Calculated properties

orthorhombic Fe4Co3Ni in Cmmm, (001) biaxial strain, ε = -1.5%
functional: MEAM (force field)
ΔE vs. the undeformed cell: 7.120 meV/atom
average in-plane stress (σxx + σyy)/2 (tensile > 0): -6.765 GPa

theta-Al2O3, shear strain of +3.38% between the [001] and [010] directions
functional: PBE
ΔE vs. the undeformed cell: 2.221 meV/atom
shearing stress: 2.160 GPa

α-MgSO4, +1.6% [010] uniaxial strain
functional: PBEsol
ΔE vs. the undeformed cell: 0.796 meV/atom
σ (uniaxial, tension positive): 1.858 GPa

rhombohedral GaAl3O6 in R-3, +2% biaxial strain in (0001), no Poisson relaxation
functional: MACE-MPA-0+D3(BJ) (machine-learned potential)
ΔE vs. the undeformed cell: 12.96 meV/atom
average in-plane stress (σxx + σyy)/2 (tensile > 0): 10.48 GPa

B2 LiAu, (111) biaxial strain, ε = +2%
functional: MACE-MPA-0 (machine-learned potential)
ΔE vs. the undeformed cell: 4.519 meV/atom
average in-plane stress (σxx + σyy)/2 (tensile > 0): 2.256 GPa

alpha-SnSe, (100) biaxial strain, ε = -2.4%
functional: LDA
ΔE vs. the undeformed cell: 9.668 meV/atom
average in-plane stress (σxx + σyy)/2 (tensile > 0): -2.549 GPa

tetragonal BaSrHf2O6 in P4/mmm, +1.6% biaxial strain in (110), no Poisson relaxation
functional: PET-OMat-S+D3(BJ) (machine-learned potential)
ΔE vs. the undeformed cell: 7.942 meV/atom
average in-plane stress (σxx + σyy)/2 (tensile > 0): 5.978 GPa

rhombohedral Mg6ZnO7 in R-3m, (10-10) biaxial strain, ε = -1.5%
functional: PET-MAD-S 1.6 (machine-learned potential)
ΔE vs. the undeformed cell: 5.156 meV/atom
average in-plane stress (σxx + σyy)/2 (tensile > 0): -6.064 GPa

monoclinic CdHgS2 in Cm, +1% [100] uniaxial strain, lateral dimensions fixed
functional: Stillinger-Weber (force field)
ΔE vs. the undeformed cell: 0.827 meV/atom
σ (uniaxial, tension positive): 1.060 GPa

orthorhombic HfZr2TiO8 in C222, shear strain of +4.5% between the [010] and [100] directions
functional: PET-OMat-S (machine-learned potential)
ΔE vs. the undeformed cell: 2.580 meV/atom
shearing stress: 1.304 GPa

triclinic LiCuMn2O4 in P-1, (001) biaxial strain, ε = -1.2%
functional: PET-OMat-S (machine-learned potential)
ΔE vs. the undeformed cell: 2.352 meV/atom
average in-plane stress (σxx + σyy)/2 (tensile > 0): -2.580 GPa

α-SnO, (001) biaxial strain, ε = +3%
functional: PBE
remark: doubtful: it includes the strain energy of another functional's geometry
ΔE vs. the undeformed cell: 5.339 meV/atom

trigonal SnSi3 in P3m1, +3.6% [1-100] uniaxial strain, lateral dimensions fixed
functional: r2SCAN
ΔE vs. the undeformed cell: 13.64 meV/atom
σ (uniaxial, tension positive): 4.987 GPa

tetragonal Ba2ZrTiO6 in P4/mmm, -1% [001] uniaxial strain
functional: PET-MAD-S 1.6+D3(BJ) (machine-learned potential)
ΔE vs. the undeformed cell: 1.224 meV/atom
σ (uniaxial, tension positive): -2.912 GPa

trigonal InGaN2 in P3m1, (11-20) biaxial strain, ε = +1.5%
functional: PET-OMAD-S (machine-learned potential)
ΔE vs. the undeformed cell: 5.246 meV/atom
average in-plane stress (σxx + σyy)/2 (tensile > 0): 4.173 GPa

trigonal HfWN2 in P-3m1, (10-10) biaxial strain, ε = +1%
functional: SevenNet-l3i5 (machine-learned potential)
ΔE vs. the undeformed cell: 3.805 meV/atom
average in-plane stress (σxx + σyy)/2 (tensile > 0): 5.478 GPa

BaSrTi2O6 in Imm2, +1.5% biaxial strain in the (001) plane, other dimensions held
functional: MACE-MPA-0 (machine-learned potential)
ΔE vs. the undeformed cell: 6.101 meV/atom
average in-plane stress (σxx + σyy)/2 (tensile > 0): 4.846 GPa

GeSe, sheet, -1% biaxial strain in its plane
functional: LDA
ΔE vs. the undeformed cell: 1.807 meV/atom
mean in-plane 2D stress (positive = tensile): -0.521 N/m

rhombohedral In3GaO6 in R3, shear strain of +3% between the [11-20] and [0001] directions
functional: CHGNet 0.3.0 (machine-learned potential)
ΔE vs. the undeformed cell: 1.535 meV/atom
shearing stress: 1.328 GPa

cubic HfZrW4 in F-43m, (001) biaxial strain, ε = +4.5%
functional: MACE-MPA-0 (machine-learned potential)
ΔE vs. the undeformed cell: 69.23 meV/atom
average in-plane stress (σxx + σyy)/2 (tensile > 0): 12.52 GPa

rhombohedral TaNb3Co8 in R3m, (0001) biaxial strain, ε = -1%
functional: PET-OMat-S (machine-learned potential)
ΔE vs. the undeformed cell: 3.535 meV/atom
average in-plane stress (σxx + σyy)/2 (tensile > 0): -4.526 GPa

skutterudite CoAs3 in Im-3, shear strain of +1.5% between the [001] and [110] directions
functional: PBE
ΔE vs. the undeformed cell: 0.942 meV/atom
shearing stress: 1.141 GPa

Al3P2As in Pmm2, +2.4% shear strain between [001] and [100]
functional: GFN1-xTB (tight binding)
ΔE vs. the undeformed cell: 1.759 meV/atom
shearing stress: 1.094 GPa

monoclinic YInSc2Al2N6 in C2, +1.6% [010] uniaxial strain, lateral dimensions fixed
functional: PET-OMAD-S (machine-learned potential)
ΔE vs. the undeformed cell: 3.497 meV/atom
σ (uniaxial, tension positive): 6.205 GPa

monoclinic GaAlO3, (001) biaxial strain, ε = -3%
functional: PET-MAD-S 1.6 (machine-learned potential)
ΔE vs. the undeformed cell: 22.81 meV/atom
average in-plane stress (σxx + σyy)/2 (tensile > 0): -12.30 GPa

orthorhombic PtNiSi2 in Pmn2_1, (100) biaxial strain, ε = +0.8%
functional: SevenNet-l3i5 (machine-learned potential)
ΔE vs. the undeformed cell: 0.725 meV/atom
average in-plane stress (σxx + σyy)/2 (tensile > 0): 1.052 GPa

AgAlPt3O8 in R3m, -2% biaxial strain in the (0001) plane
functional: PBEsol
ΔE vs. the undeformed cell: 9.142 meV/atom
average in-plane stress (σxx + σyy)/2 (tensile > 0): -6.024 GPa

monoclinic InGa5N6 in Cm, +4.5% biaxial strain in (001), no Poisson relaxation
functional: GFN1-xTB (tight binding)
ΔE vs. the undeformed cell: 33.85 meV/atom
average in-plane stress (σxx + σyy)/2 (tensile > 0): 8.017 GPa

TiTe2, two-dimensional crystal, +2.4% equibiaxial in-plane strain
functional: CHGNet 0.3.0 (machine-learned potential)
ΔE vs. the undeformed cell: 1.516 meV/atom
mean in-plane 2D stress (positive = tensile): 0.235 N/m

C in R-3m, +1.6% biaxial strain in the (0001) plane
functional: rev-vdW-DF2
ΔE vs. the undeformed cell: 16.50 meV/atom
average in-plane stress (σxx + σyy)/2 (tensile > 0): 17.85 GPa

InGaAlAs3 in P3m1, +1.8% shear strain between [0001] and [11-20]
functional: PBE
ΔE vs. the undeformed cell: 0.761 meV/atom
shearing stress: 0.530 GPa

orthorhombic Ti3CN2 in Immm, (001) biaxial strain, ε = -0.8%
functional: PET-OMAD-S (machine-learned potential)
ΔE vs. the undeformed cell: 2.185 meV/atom
average in-plane stress (σxx + σyy)/2 (tensile > 0): -4.721 GPa